compound, symmetry, case, theory, remark, electron work function [eV]
Cu4PtRh(1 1 0), P4/mmm, thickness t = 7.7 Å, AM05, -, 4.80
NbCoP, P-62m, "(10-10) surface, 5.2 Å film", HISS, -, 3.79
Sn3Cu2(0001), P63/mmc, thickness t = 18.8 Å, BEEF-vdW, -, 4.40
InAu2SbBi2, -, "(11-20) film, about 9 Å thick (on the ordered crystal's own axes), with Ag for the outermost In", DFT (r2SCAN), -, 4.28
GaAu(11-20), P63/mmc, thickness t = 9.6 Å, HSEsol, -, 4.47
Zn2Ir3Y3Mg(0 1 0), Amm2, thickness t = 12.2 Å, SG4, -, 2.88
Nb6Ta(1 0 0), I4/mmm, thickness t = 6.5 Å, DFT-PBEsol, "doubtful: the cells may differ in a second way, such as a distortion that only some of them made, so their differences needn't come from the stated change", 3.78
SnAl2Sr3Ge(1 0 0), Imm2, thickness t = 8.7 Å, DFT (r2SCAN), -, 3.32
Sn2AuCo3, -, "thin film exposing the (10-10) face, ca. 11 Å thick, in the ordered crystal's own setting, outermost Sn sites occupied by Si", DFT-PBEsol, -, 4.81
In6Ir4Ba, -, "thin film exposing the (001) face, ca. 10 Å thick, in the ordered crystal's own setting, outermost In sites occupied by Mg", hybrid DFT (HSE06), -, 3.16
Ni4Co(0 0 1), I4/m, thickness t = 6.9 Å, mBEEF, -, 4.77
ZrPS(1 0 0), P4/nmm, thickness t = 3.6 Å, r2SCAN+SOC, -, 4.78
Pt2B, -, "thin film exposing the (010) face, roughly 8 angstroms thick", DFT (r2SCAN), -, 5.01
NiBaSb(0 0 1), P213, thickness t = 13.6 Å, HSEsol, -, 3.24
Hf6CN5(1 0 0), C2/m, thickness t = 6.8 Å, DFT (r2SCAN), doubtful, 2.02
TaNbC2, I41/amd, "(001) surface, 11.1 Å film", hybrid DFT (HSE06), -, 3.60